Relaxed structures from a DFT study of interstitial O near the interface of amorphous Al2O3 on amorphous In3GaZn2O8

They can include metastable forms and reference structures, such as a clean host or a free molecule. Learned potentials proposed many of the starting structures, and made any amorphous part.

A periodic cell (Al52Ga10In30O159Zn20, charge -1, net moment 1 μB), relaxed in r2SCAN:
271
Lattice="11 0 0 0 11 0 0 0 26.1985" pbc="T T T"
O 0.312 10.022 0.208
O 7.515 9.393 0.292
In 8.26 3.486 0.364
O 5.419 7.088 0.461
In 2.567 3.644 0.675
Zn 6.95 0.168 0.845
Zn 3.591 0.271 0.771
Ga 5.731 5.229 1.022
O 5.965 3.123 1.127
O 9.28 5.117 1.054
In 3.406 7.38 1.083
O 1.265 7.678 1.128
In 9.393 9.049 1.085
O 3.853 5.139 1.431
In 0.125 5.935 1.444
Zn 0.047 2.334 1.594
O 9.175 2.203 1.706
O 3.256 9.601 1.741
Zn 1.321 9.697 1.937
O 3.302 1.938 1.967
O 1.044 3.886 2.293
O 9.435 7.453 2.431
O 5.845 0.053 2.473
O 0.853 0.733 2.581
O 8.844 10.472 2.581
O 6.515 5.649 2.728
Zn 8.454 5.686 2.704
In 5.345 2.08 2.788
O 3.919 7.21 3.144
Zn 4.136 5.137 3.415
Ga 10.315 0.04 3.523
Ga 2.331 1.469 3.501
Zn 8.876 2.693 3.522
O 0.576 6.453 3.622
O 0.246 9.389 3.638
In 4.276 9.398 3.567
O 7.17 1.929 3.947
O 9.436 4.467 4.032
Ga 10.201 7.688 4.127
O 4.731 3.481 4.212
O 6.144 8.874 4.231
In 7.26 10.654 4.164
O 3.496 0.272 4.325
In 0.647 4.37 4.328
Zn 2.317 7.063 4.3
O 10.043 1.464 4.61
In 6.427 6.844 4.589
O 2.664 5.231 4.824
O 1.779 2.525 4.91
O 8.546 7.093 5.038
O 2.954 8.643 5.239
Zn 1.2 9.447 5.372
In 6.322 2.835 5.635
O 8.847 10.13 5.587
O 6.854 4.955 5.691
O 10.858 8.057 5.907
O 6.341 0.456 5.994
Zn 4.306 0.464 6.06
In 8.966 4.962 6.073
In 3.152 3.85 6.204
O 0.12 4.807 6.318
O 5.167 6.892 6.29
In 9.174 1.016 6.482
Zn 1.193 1.545 6.545
O 4.521 2.339 6.63
O 8.141 2.92 6.759
In 8.888 8.376 6.863
O 1.196 10.614 6.862
Zn 0.399 6.533 7.078
In 3.896 8.22 7.142
Zn 5.873 5.441 7.335
O 10.63 1.94 7.541
O 4.299 10.267 7.625
O 2.129 2.81 7.75
O 9.375 6.393 7.671
O 1.794 7.726 7.886
O 7.174 8.71 8.007
In 6.434 10.731 8.011
O 4.179 4.691 8.093
Ga 0.942 9.439 8.223
O 8.364 0.523 8.387
In 4.001 2.526 8.724
O 10.184 9.127 8.792
O 5.955 1.692 8.923
In 7.791 2.747 8.864
O 6.84 4.797 8.934
In 0.394 2.996 9.118
Zn 8.651 5.571 9.274
O 4.377 8.008 9.258
O 9.458 3.822 9.713
Zn 2.288 7.484 9.833
In 6.569 8.153 9.944
O 1.813 9.633 9.85
In 3.953 10.089 9.879
O 3.259 1.056 10.017
In 4.832 5.188 10.072
In 9.283 0.052 10.171
O 6.075 10.198 10.191
Ga 10.165 8.03 10.349
O 10.865 1.322 10.4
O 1.855 3.72 10.403
O 8.511 7.18 10.418
O 0.534 6.879 10.619
Zn 1.504 0.416 10.698
O 4.641 3.232 10.732
Zn 5.968 1.61 10.93
O 7.966 1.643 10.881
O 3.213 6.296 11.072
O 6.019 6.483 11.178
O 9.857 9.5 11.516
Ga 3.015 2.738 11.596
In 9.242 2.921 11.876
In 1.44 5.293 11.857
O 3.722 9.533 12.015
Zn 7.883 6.369 12.156
O 2.104 1.286 12.349
In 4.485 7.473 12.321
O 10.859 3.98 12.429
O 7.948 4.508 12.575
O 5.287 1.24 12.688
O 6.243 8.585 12.668
Zn 5.502 10.355 12.8
O 2.915 4.075 12.868
O 10.022 1.397 13.319
Ga 9.918 8.967 13.306
O 8.693 7.57 13.488
Ga 0.841 1.448 13.642
O 0.624 8.388 13.715
In 2.453 9.489 13.667
O 0.898 5.677 13.997
O 3.389 7.545 14.016
Ga 5.876 2.059 14.207
O 5.668 3.904 14.225
Al 10.961 4.226 14.157
Al 7.518 4.213 14.267
O 7.693 2.411 14.448
Zn 3.822 4.468 14.422
In 7.127 8.527 14.578
O 1.298 10.954 14.61
O 6.356 10.488 14.656
O 0.945 2.901 14.76
O 9.402 9.925 14.821
Al 0.748 7.1 14.937
O 9.427 4.511 14.986
In 9.137 1.087 15.231
O 7.26 5.711 15.322
O 3.056 9.408 15.727
O 10.197 7.262 15.835
O 5.23 1.591 15.933
O 4.033 5.789 15.921
Al 8.954 5.981 15.921
Al 3.627 7.658 15.872
O 5.607 7.693 15.918
O 1.908 6.913 16.214
Al 6.142 0.087 16.284
O 3.001 3.559 16.322
Al 9.758 8.964 16.315
Al 1.81 10.538 16.317
Al 5.758 5.863 16.383
Al 1.226 2.676 16.539
O 8.065 8.467 16.609
O 10.383 2.095 16.688
Al 2.364 5.239 16.739
O 7.825 0.406 16.795
O 2.045 1.169 16.897
Al 4.518 2.867 16.995
O 0.64 4.366 17.041
O 0.264 9.722 16.971
O 5.718 4.186 17.217
O 5.475 9.864 17.34
Al 9.754 3.601 17.401
O 8.864 5.176 17.49
Al 6.505 8.301 17.471
O 8.024 2.894 17.796
O 6.6 6.425 17.943
O 3.848 7.795 17.872
Al 7.252 4.466 18.103
O 2.546 10.277 18.206
Al 4.077 9.469 18.337
Al 7.877 1.25 18.358
O 4.167 2.031 18.487
O 2.531 5.377 18.495
Al 0.829 9.65 18.728
Al 2.493 1.157 18.768
O 1.403 2.633 18.795
Al 2.761 7.029 19.036
Al 1.075 4.429 19.099
O 6.425 0.638 19.151
O 10.165 3.535 19.181
O 1.331 8.022 19.224
O 6.79 8.592 19.211
O 10.15 9.137 19.324
O 9.294 0.93 19.376
Al 10.855 1.903 19.545
O 10.988 5.794 19.457
O 0.758 0.279 19.559
Al 7.18 6.88 19.66
O 7.503 4.738 19.844
Al 10.626 7.472 19.929
Al 5.027 1.551 20.013
Al 9.384 5.071 19.976
O 8.883 6.853 20.022
O 4.489 9.578 20.057
Al 6.291 10.023 20.282
Al 9.445 10.409 20.281
O 3.278 0.943 20.48
O 3.474 6.843 20.643
O 5.978 6.397 20.849
O 5.92 2.865 20.934
O 1.76 4.368 20.903
O 7.924 10.215 21.04
O 0.391 1.987 21.276
Al 6.118 4.649 21.287
O 5.572 0.434 21.424
Al 0.905 0.289 21.541
O 1.931 9.86 21.48
Al 3.695 10.43 21.503
Al 2.909 5.503 21.627
O 9.772 4.666 21.651
O 0.06 7.466 21.661
Al 4.897 7.559 21.683
O 10.341 10.5 21.787
O 6.09 8.865 21.929
Al 1.357 3.142 22.111
O 4.348 4.568 22.061
Al 6.46 1.769 22.295
Al 1.628 8.223 22.348
Al 0.056 5.776 22.542
O 3.516 8.525 22.564
Al 7.492 9.591 22.619
O 8.134 2.289 22.71
O 1.863 6.369 22.779
O 7.087 4.826 22.864
O 2.777 2.591 23.044
Al 8.758 4.134 23.024
O 3.953 0.009 23.306
O 0.599 4.1 23.343
O 1.084 0.598 23.415
O 5.109 6.851 23.414
O 8.866 8.825 23.436
Al 10.3 9.899 23.414
O 7.037 0.049 23.615
Al 4.167 3.575 23.601
O 5.572 2.418 23.733
O 9.726 5.859 23.779
Al 2.709 1.05 23.943
O 0.696 8.876 23.855
Al 8.484 1.417 24.238
Al 6.262 5.699 24.232
Al 4.024 8.04 24.167
Al 5.384 10.797 24.321
Al 9.072 7.312 24.425
O 9.818 0.255 24.532
O 9.332 3.326 24.616
O 4.514 5.062 24.57
O 7.372 7.08 24.805
O 5.288 9.116 24.846
Al 0.063 3.788 24.969
Al 0.539 0.539 25.278
O 2.727 7.969 25.32
O 3.885 2.948 25.409
O 2.334 0.504 25.56
Al 5.643 2.407 25.63
Al 0.927 8.377 25.6
O 7.452 1.712 25.672
O 6.714 4.686 25.678
O 10.16 7.759 25.744
O 0.456 2.256 25.844
Al 6.46 8.2 25.814
O 5.213 0.629 25.882
O 1.019 4.873 25.994

A periodic cell (Al52Ga10In30O159Zn20, charge +2), relaxed in r2SCAN:
271
Lattice="11 0 0 0 11 0 0 0 26.1985" pbc="T T T"
O 0.837 4.758 0.036
O 0.226 10.019 0.242
In 8.3 3.494 0.328
O 7.507 9.431 0.253
O 5.512 7.061 0.61
Zn 3.593 0.269 0.737
Zn 6.868 0.204 0.77
In 2.434 3.624 0.911
Ga 5.693 5.178 1.037
O 9.05 5.216 1.045
O 5.921 3.167 1.115
In 3.439 7.396 1.098
In 9.37 9.156 1.084
O 1.3 7.744 1.156
In 10.866 6.209 1.268
O 3.799 5.122 1.422
Zn 10.984 2.042 1.613
O 9.128 2.221 1.704
O 3.283 9.587 1.726
O 3.335 1.876 1.947
Zn 1.336 9.706 1.974
O 5.85 0.059 2.426
O 9.372 7.494 2.385
O 1.169 3.303 2.579
O 8.84 10.503 2.627
O 0.837 0.571 2.679
In 5.315 2.074 2.778
O 6.426 5.572 2.802
Zn 8.371 5.668 2.79
O 3.915 7.199 3.166
Zn 4.164 5.163 3.436
Ga 2.245 1.572 3.476
Zn 8.871 2.655 3.53
O 0.512 6.365 3.505
In 4.227 9.435 3.577
O 0.217 9.28 3.663
Ga 10.278 10.921 3.696
O 7.14 1.943 3.928
O 9.393 4.44 4.036
Ga 10.184 7.632 4.089
In 7.231 10.663 4.124
O 4.689 3.473 4.233
Zn 2.25 7.04 4.22
O 3.498 0.337 4.291
In 0.605 4.337 4.324
O 6.081 8.909 4.303
O 10.053 1.474 4.633
In 6.369 6.867 4.584
O 2.606 5.221 4.796
O 1.799 2.477 5.042
O 8.51 7.066 4.984
O 2.896 8.623 5.21
Zn 1.155 9.405 5.401
O 8.913 10.138 5.508
In 6.319 2.831 5.629
O 6.827 4.957 5.73
O 10.835 7.98 5.886
Zn 4.312 0.472 6.016
O 6.382 0.48 5.988
In 3.164 3.818 6.139
In 8.943 4.954 6.076
O 0.087 4.789 6.314
O 5.086 6.827 6.269
In 9.16 1.01 6.48
Zn 1.192 1.542 6.616
O 4.529 2.333 6.654
O 8.146 2.92 6.768
In 8.893 8.363 6.815
O 1.076 10.619 6.863
Zn 0.391 6.502 7.087
In 3.851 8.218 7.096
Zn 5.824 5.428 7.334
O 10.617 2.025 7.524
O 4.294 10.258 7.576
O 9.348 6.383 7.657
O 2.105 2.841 7.783
O 1.765 7.73 7.872
O 7.153 8.691 7.905
In 6.431 10.723 7.984
O 4.158 4.683 8.103
Ga 0.912 9.432 8.241
O 8.369 0.523 8.377
In 4.003 2.52 8.719
O 10.156 9.119 8.78
O 5.952 1.679 8.937
In 7.779 2.735 8.867
O 6.801 4.804 8.916
In 0.367 3.04 9.168
O 4.353 7.981 9.205
Zn 8.633 5.568 9.258
O 9.424 3.827 9.72
Zn 2.291 7.478 9.809
In 6.567 8.114 9.838
O 1.825 9.622 9.844
In 3.97 10.065 9.842
O 3.277 1.027 9.973
In 4.812 5.192 10.09
O 6.093 10.147 10.132
In 9.269 0.053 10.183
O 10.894 1.285 10.316
Ga 10.15 8.032 10.335
O 1.854 3.758 10.41
O 8.498 7.179 10.39
O 0.531 6.886 10.59
Zn 1.535 0.419 10.661
O 4.625 3.227 10.736
Zn 5.954 1.597 10.928
O 7.959 1.646 10.879
O 3.207 6.312 11.074
O 6.01 6.517 11.154
O 9.858 9.502 11.502
Ga 3 2.782 11.605
In 9.178 2.948 11.919
In 1.411 5.339 11.861
O 3.759 9.557 12.006
Zn 7.874 6.412 12.144
O 2.102 1.313 12.304
In 4.492 7.481 12.32
O 10.836 3.995 12.403
O 7.921 4.554 12.569
O 5.298 1.228 12.685
O 6.23 8.596 12.718
O 2.911 4.125 12.864
Zn 5.486 10.35 12.853
O 10.014 1.388 13.271
Ga 9.926 8.989 13.293
O 8.697 7.594 13.472
Ga 0.828 1.451 13.595
In 2.456 9.493 13.646
O 0.629 8.402 13.699
O 0.889 5.693 13.989
O 3.385 7.554 14.006
Al 10.95 4.243 14.135
Ga 5.897 2.079 14.188
O 5.675 3.92 14.22
Al 7.518 4.253 14.266
O 7.716 2.439 14.391
Zn 3.843 4.502 14.413
In 7.159 8.538 14.602
O 1.314 10.976 14.573
O 0.942 2.908 14.705
O 6.356 10.498 14.661
O 9.405 9.944 14.808
Al 0.751 7.121 14.928
O 9.423 4.529 14.976
In 9.138 1.101 15.201
O 7.272 5.753 15.323
O 3.067 9.429 15.706
O 10.202 7.293 15.826
O 5.25 1.619 15.907
O 4.051 5.82 15.91
Al 8.972 6.001 15.917
Al 3.637 7.682 15.862
O 5.62 7.737 15.935
O 1.912 6.926 16.209
Al 6.134 0.11 16.289
O 3.019 3.577 16.252
Al 9.773 8.996 16.31
Al 1.824 10.564 16.282
Al 5.774 5.912 16.389
Al 1.23 2.683 16.474
O 8.082 8.518 16.622
O 10.39 2.107 16.652
Al 2.366 5.238 16.693
O 7.823 0.44 16.772
O 2.064 1.194 16.867
Al 4.552 2.924 16.938
O 0.279 9.769 16.948
O 0.647 4.357 17.004
O 5.753 4.234 17.199
Al 9.787 3.621 17.385
O 5.481 9.901 17.388
O 8.898 5.205 17.493
Al 6.53 8.339 17.481
O 8.051 2.928 17.805
O 3.841 7.813 17.85
O 6.634 6.47 17.953
Al 7.283 4.506 18.09
O 2.574 10.311 18.204
Al 7.923 1.274 18.331
O 4.215 2.098 18.431
O 2.535 5.356 18.446
Al 4.075 9.465 18.357
Al 2.549 1.193 18.708
Al 0.823 9.694 18.699
O 1.436 2.631 18.806
Al 2.69 7.025 18.929
Al 1.104 4.42 19.095
O 6.475 0.663 19.152
O 10.208 3.555 19.17
O 1.315 8.066 19.175
O 6.834 8.631 19.228
O 10.142 9.155 19.301
O 9.322 0.951 19.369
O 0.039 5.818 19.458
O 0.778 0.267 19.6
Al 10.893 1.907 19.55
Al 7.226 6.911 19.666
O 7.522 4.793 19.848
Al 5.078 1.61 19.94
Al 10.659 7.506 19.919
Al 9.441 5.084 19.978
O 8.928 6.863 20.06
O 4.516 9.437 20.141
Al 6.37 10.071 20.275
Al 9.489 10.434 20.283
O 3.379 0.941 20.364
O 3.412 6.87 20.526
O 5.948 6.492 20.828
O 5.929 2.899 20.941
O 1.794 4.398 20.914
O 7.969 10.254 21.08
Al 6.183 4.731 21.237
O 0.402 1.996 21.277
Al 4.801 7.843 21.27
O 5.584 0.429 21.378
Al 3.775 10.593 21.513
Al 0.942 0.303 21.585
O 9.877 4.641 21.643
Al 2.934 5.575 21.599
O 2.063 9.917 21.589
O 0.142 7.487 21.654
O 10.406 10.46 21.782
O 4.419 4.695 22.044
O 6.117 8.849 21.968
Al 1.387 3.14 22.102
Al 6.554 1.722 22.227
Al 1.708 8.251 22.399
Al 0.119 5.755 22.557
O 3.603 8.313 22.592
Al 7.514 9.57 22.639
O 8.207 2.27 22.671
O 2.887 2.477 22.797
O 7.196 4.862 22.789
O 1.875 6.363 22.79
Al 8.842 4.088 22.985
Al 4.279 3.419 23.214
O 3.973 0.034 23.314
O 1.093 0.703 23.437
O 0.708 4.065 23.417
O 8.89 8.783 23.437
Al 10.303 9.862 23.396
O 7.052 0.052 23.599
O 5.652 2.394 23.622
O 9.785 5.859 23.761
O 0.72 8.899 23.879
Al 2.727 1.094 24.032
O 4.972 6.412 24.05
Al 8.499 1.376 24.208
Al 6.511 5.721 24.204
Al 4.095 7.873 24.208
Al 5.388 10.774 24.333
Al 9.168 7.304 24.442
O 9.808 0.203 24.5
O 9.373 3.327 24.599
O 5.325 9.07 24.842
O 7.495 7.044 24.892
Al 0.112 3.679 25.015
O 4.115 3.605 25.057
Al 0.524 0.466 25.256
O 2.751 7.945 25.33
O 3.072 2.566 25.353
O 2.294 0.23 25.536
Al 5.769 2.598 25.512
O 6.541 4.502 25.498
O 7.478 1.753 25.631
Al 1.001 8.443 25.632
O 5.183 0.786 25.793
O 10.236 7.704 25.793
Al 6.479 8.154 25.848
O 0.398 2.132 25.891

A periodic cell (Al52Ga10In30O159Zn20), relaxed in r2SCAN:
271
Lattice="11 0 0 0 11 0 0 0 26.1985" pbc="T T T"
O 0.839 4.777 0.012
O 7.515 9.442 0.238
O 0.225 10.025 0.238
In 8.281 3.502 0.345
O 5.496 7.072 0.582
Zn 3.602 0.268 0.746
Zn 6.904 0.231 0.765
In 2.416 3.621 0.913
Ga 5.682 5.189 1.032
O 9.048 5.23 1.015
O 5.92 3.173 1.096
In 3.428 7.398 1.097
O 1.293 7.748 1.148
In 9.371 9.154 1.094
In 10.873 6.199 1.281
O 3.789 5.123 1.403
Zn 10.957 2.029 1.634
O 9.095 2.199 1.685
O 3.275 9.586 1.731
O 3.314 1.876 1.945
Zn 1.328 9.72 1.985
O 5.851 0.079 2.388
O 9.379 7.486 2.379
O 1.13 3.332 2.548
O 8.836 10.497 2.626
O 0.824 0.568 2.697
In 5.309 2.078 2.764
O 6.431 5.589 2.768
Zn 8.371 5.664 2.778
O 3.897 7.183 3.155
Zn 4.145 5.155 3.44
Ga 2.241 1.563 3.49
Zn 8.853 2.66 3.517
O 0.512 6.355 3.502
In 4.213 9.414 3.592
O 0.21 9.27 3.659
Ga 10.249 10.902 3.745
O 7.125 1.941 3.927
O 9.387 4.449 4.019
Ga 10.183 7.621 4.094
In 7.217 10.676 4.117
O 4.684 3.47 4.192
Zn 2.246 7.022 4.239
O 6.1 8.901 4.218
O 3.497 0.325 4.287
In 0.597 4.314 4.332
O 10.037 1.496 4.617
In 6.372 6.868 4.587
O 2.603 5.211 4.813
O 1.779 2.486 5.028
O 8.512 7.085 4.981
O 2.905 8.603 5.208
Zn 1.162 9.385 5.394
O 8.945 10.161 5.478
In 6.293 2.854 5.614
O 6.822 4.966 5.681
O 10.838 7.969 5.887
Zn 4.297 0.481 6.025
O 6.364 0.454 5.977
In 8.927 4.954 6.071
In 3.108 3.835 6.21
O 0.071 4.777 6.313
O 5.125 6.885 6.278
In 9.15 1.048 6.48
Zn 1.198 1.498 6.613
O 4.517 2.345 6.63
O 8.113 2.934 6.757
In 8.899 8.376 6.817
O 1.171 10.568 6.864
Zn 0.378 6.487 7.099
In 3.854 8.217 7.117
Zn 5.84 5.437 7.326
O 10.617 1.893 7.589
O 4.287 10.263 7.585
O 9.34 6.389 7.654
O 2.115 2.805 7.793
O 1.766 7.703 7.886
O 7.171 8.707 7.922
In 6.416 10.728 7.991
O 4.154 4.691 8.091
Ga 0.926 9.418 8.242
O 8.346 0.509 8.368
In 3.999 2.522 8.721
O 10.164 9.12 8.783
O 5.947 1.682 8.926
In 7.773 2.751 8.862
O 6.819 4.8 8.925
In 0.38 3 9.133
O 4.368 7.993 9.22
Zn 8.634 5.569 9.264
O 9.442 3.827 9.714
Zn 2.273 7.476 9.83
In 6.562 8.119 9.853
O 1.812 9.618 9.855
In 3.957 10.074 9.856
O 3.268 1.036 9.997
In 4.807 5.195 10.062
In 9.283 0.063 10.153
O 6.082 10.154 10.152
Ga 10.145 8.031 10.344
O 10.866 1.325 10.424
O 1.833 3.739 10.42
O 8.493 7.182 10.4
O 0.514 6.881 10.62
Zn 1.515 0.423 10.677
O 4.628 3.236 10.732
Zn 5.959 1.621 10.924
O 7.962 1.653 10.871
O 3.202 6.309 11.076
O 6.009 6.495 11.152
O 9.851 9.504 11.507
Ga 3.002 2.765 11.594
In 9.232 2.937 11.871
In 1.423 5.312 11.864
O 3.741 9.538 12.001
Zn 7.864 6.396 12.148
O 2.12 1.295 12.333
In 4.493 7.483 12.307
O 10.837 4.008 12.443
O 7.964 4.538 12.603
O 5.315 1.23 12.685
O 6.248 8.573 12.696
Zn 5.52 10.346 12.796
O 2.909 4.099 12.866
O 10.023 1.4 13.3
Ga 9.93 8.971 13.291
O 8.713 7.568 13.494
Ga 0.841 1.453 13.605
In 2.465 9.5 13.643
O 0.636 8.399 13.714
O 0.909 5.679 14.026
O 3.395 7.558 14.008
Ga 5.903 2.058 14.193
O 5.685 3.905 14.239
Al 10.961 4.235 14.169
Al 7.525 4.227 14.284
O 7.714 2.425 14.449
Zn 3.853 4.498 14.387
In 7.154 8.541 14.577
O 1.31 10.967 14.586
O 0.944 2.894 14.737
O 6.362 10.49 14.669
O 9.412 9.934 14.809
Al 0.765 7.118 14.939
O 9.452 4.5 15.063
In 9.157 1.093 15.213
O 7.283 5.727 15.342
O 3.072 9.424 15.717
O 10.22 7.285 15.847
O 5.258 1.607 15.924
O 4.054 5.807 15.901
Al 8.974 6.01 15.941
Al 3.644 7.676 15.851
O 5.625 7.723 15.931
O 1.925 6.928 16.224
Al 6.153 0.1 16.287
O 3.02 3.565 16.276
Al 9.777 8.988 16.305
Al 1.824 10.555 16.282
Al 5.774 5.899 16.384
Al 1.24 2.675 16.5
O 8.088 8.49 16.616
O 10.402 2.09 16.691
Al 2.378 5.232 16.688
O 7.841 0.421 16.788
O 2.073 1.179 16.879
Al 4.554 2.912 16.944
O 0.654 4.359 17.013
O 0.279 9.763 16.956
O 5.745 4.229 17.215
Al 9.79 3.635 17.353
O 5.489 9.893 17.389
O 8.898 5.221 17.528
Al 6.534 8.328 17.471
O 8.051 2.932 17.79
O 3.853 7.803 17.855
O 6.628 6.464 17.955
Al 7.281 4.505 18.092
O 2.579 10.302 18.218
Al 7.928 1.281 18.328
Al 4.079 9.457 18.348
O 4.216 2.089 18.442
O 2.543 5.355 18.444
Al 2.548 1.185 18.715
Al 0.826 9.692 18.703
O 1.443 2.635 18.8
Al 2.69 7.024 18.927
Al 1.096 4.431 19.079
O 6.48 0.667 19.151
O 10.209 3.559 19.154
O 1.319 8.068 19.18
O 6.836 8.629 19.221
O 10.146 9.16 19.312
O 9.32 0.959 19.377
O 0.039 5.829 19.439
Al 10.892 1.915 19.532
O 0.777 0.274 19.592
Al 7.224 6.91 19.663
O 7.516 4.784 19.849
Al 5.077 1.603 19.948
Al 9.446 5.093 19.947
Al 10.659 7.506 19.93
O 8.922 6.865 20.053
O 4.517 9.432 20.136
Al 6.37 10.068 20.266
Al 9.49 10.441 20.284
O 3.372 0.936 20.375
O 3.409 6.873 20.529
O 5.945 6.488 20.82
O 1.791 4.408 20.912
O 5.928 2.888 20.952
O 7.967 10.256 21.073
Al 6.184 4.725 21.231
O 0.403 2.005 21.265
Al 4.802 7.84 21.268
O 5.58 0.418 21.372
Al 3.765 10.577 21.515
Al 0.941 0.314 21.582
O 9.881 4.658 21.621
Al 2.928 5.582 21.608
O 2.048 9.918 21.583
O 0.13 7.499 21.659
O 10.399 10.484 21.786
O 4.418 4.696 22.032
O 6.126 8.84 21.959
Al 1.379 3.152 22.095
Al 6.565 1.698 22.238
Al 1.693 8.242 22.391
Al 0.123 5.781 22.537
O 3.602 8.341 22.581
Al 7.509 9.583 22.636
O 8.213 2.288 22.655
O 2.88 2.486 22.79
O 7.196 4.875 22.782
O 1.886 6.367 22.806
Al 8.852 4.123 22.971
Al 4.28 3.417 23.197
O 3.967 0.044 23.31
O 1.094 0.715 23.435
O 0.69 4.066 23.409
O 8.885 8.8 23.44
Al 10.3 9.877 23.398
O 7.035 0.071 23.57
O 5.651 2.397 23.613
O 9.769 5.86 23.744
O 0.717 8.912 23.879
Al 2.726 1.107 24.033
O 4.973 6.436 24.013
Al 8.551 1.455 24.211
Al 6.505 5.736 24.193
Al 4.09 7.89 24.199
Al 5.386 10.791 24.328
Al 9.166 7.311 24.436
O 9.812 0.227 24.496
O 9.37 3.319 24.587
O 5.325 9.085 24.83
O 7.49 7.057 24.882
O 4.114 3.615 25.037
Al 0.111 3.683 25.014
Al 0.53 0.475 25.263
O 3.068 2.585 25.342
O 2.751 7.962 25.327
O 2.298 0.243 25.538
Al 5.764 2.607 25.5
O 6.532 4.516 25.483
O 7.476 1.768 25.608
Al 0.995 8.449 25.631
O 5.178 0.801 25.783
O 10.233 7.71 25.783
Al 6.477 8.171 25.841
O 0.394 2.141 25.895
